Calculated properties

When a neutral Ru-on-P antisite (site 1 of 6) in β-RuP4 (space group P-1) (30-atom cell, P-rich) is calculated with PET-OMat-S (machine-learned potential), the defect formation energy is 4.3 eV.
We ran PBEsol on a V_{Se}^0 center (site 3 of 5) in Hf1 Se10 Zr4 (space group R-3m) (45-atom cell, from the pure elements) and found that its defect formation energy is 0.5 eV.
We ran PBEsol on a V_{Ge}^0 center (site 2 of 2) in C1 Ge3 Si4 (space group P-42m) (under -3% of biaxial strain in the (001) plane, 32-atom cell, from the pure elements) (remark: doubtful) and found that its defect formation energy is 1.0 eV.
When a neutral Te-on-Ti antisite in MoTiSe2Te2 (space group P3m1) (24-atom cell, from the pure elements) is calculated with r2SCAN+D3(BJ), the defect formation energy is 4.2 eV.
When a V_{S}^0 center in S2 Sn1 Ta1 (space group P63/mmc) (32-atom cell, from the pure elements) is calculated with PBE, the defect formation energy is 3.4 eV.
We ran PBE on a Co_{i}^0 center in Co1 Ni2 Ru1 Si8 (space group P4/mmm) (24-atom cell, from the pure elements) and found that its defect formation energy is -0.4 eV.
We ran PBEsol on a P_{i}^0 center in Al1 Ga2 P2 Sb1 (space group Imm2) (under -2.25% of biaxial strain in the (001) plane ({001} on the underlying tetragonal axes), 30-atom cell, from the pure elements) and found that its defect formation energy is 2.3 eV.
When a Te_{Bi}^0 center in a sheet of Bi1 Sb1 Te3 (20-atom cell, from the pure elements) is calculated with PBE (remark: doubtful: it includes the strain energy of another functional's geometry), the defect formation energy is 1.3 eV.
We ran PET-OMat-S (machine-learned potential) on a neutral Al vacancy in InGa2AlO6 (space group R3) (40-atom cell, from the pure elements) and found that its defect formation energy is 11.3 eV.
When a Sb_{i}^0 center in Bi1 Sb1 Se1 Te2 (space group P-1) (30-atom cell, from the pure elements) is calculated with r2SCAN+D4 (remark: doubtful: it includes the strain energy of another functional's geometry), the defect formation energy is 2.3 eV.
When a V_{Se}^0 center (site 3 of 7) in S1 Se7 Ti1 Zr3 (space group P3m1) (36-atom cell, from the pure elements) is calculated with PBE+D3(BJ), the defect formation energy is 3.1 eV.
When a V_{Ge}^0 center (4-fold site) in Ge3 N8 Si3 (space group Imm2) (28-atom cell, from the pure elements) is calculated with LAK (remark: doubtful: it includes the strain energy of another functional's geometry), the defect formation energy is 7.6 eV.
When a neutral O vacancy (site 1 of 2) in SrHfO3 (space group Pnma) (40-atom cell, from the pure elements) is calculated with r2SCAN+D3(BJ)-ATM (remark: doubtful: it includes the strain energy of another functional's geometry), the defect formation energy is 7.2 eV.
We ran revPBE on a neutral Sc vacancy (site 1 of 3) in Sc6InAlN8 (space group Pmmm) (32-atom cell, from the pure elements) (remark: doubtful: it includes the strain energy of another functional's geometry) and found that its defect formation energy is 8.5 eV.
When a neutral Au vacancy in Fe2Ni2AuCu (space group Pm) (36-atom cell, from the pure elements) is calculated with r2SCAN+rVV10 (remark: doubtful: it includes the strain energy of another functional's geometry), the defect formation energy is 1.3 eV.
When a V_{Ge}^0 center in Ge1 I2 Y2 (space group R-3m) (35-atom cell, from the pure elements) is calculated with PET-OMAD-S+D3(BJ) (machine-learned potential), the defect formation energy is 2.8 eV.
When a V_{Si}^0 center (next to 5 Si and 5 W) in Ge1 Si3 W2 (space group Amm2) (36-atom cell, from the pure elements) is calculated with LAK (remark: doubtful: it includes the strain energy of another functional's geometry), the defect formation energy is 2.4 eV.
We ran WC on a Li_{i}^0 center in cubic BaF2 (space group Fm-3m) (24-atom cell, F-rich) (remark: doubtful: it includes the strain energy of another functional's geometry) and found that its defect formation energy is 2.0 eV.
We ran MS2 on a neutral Ta-on-Nb antisite (site 2 of 2) in TaNb3N4 (space group P-6m2) (32-atom cell, from the pure elements) (remark: doubtful: it includes the strain energy of another functional's geometry) and found that its defect formation energy is 0.2 eV.
We ran optB88-vdW on a neutral O vacancy (site 4 of 4) in Ca2GeO4 (space group P21/c) (28-atom cell, from the pure elements) (remark: doubtful: it includes the strain energy of another functional's geometry) and found that its defect formation energy is 3.5 eV.
When a neutral Sb vacancy in Ga3SbAs2 (space group P3m1) (24-atom cell, from the pure elements) is calculated with PET-OMat-S+D3(BJ) (machine-learned potential), the defect formation energy is 2.3 eV.
When a neutral Cu interstitial in Th2Cu (space group I4/mcm) (24-atom cell, Th-rich) is calculated with PET-OMat-S (machine-learned potential), the defect formation energy is 1.3 eV.
When a V_{Ge}^0 center (site 5 of 5) in Ge4 Sn1 (space group Cm) (30-atom cell, Ge-rich) is calculated with r2SCAN (remark: doubtful: it includes the strain energy of another functional's geometry), the defect formation energy is 2.7 eV.
When a neutral Li interstitial in HfTiO4 (space group P-421m) (24-atom cell, from the pure elements) is calculated with PBE, the defect formation energy is -1.1 eV.